According to DFT (r2SCAN), PtSTe (space group P-6m2) has a calculated band gap of 0.00 eV.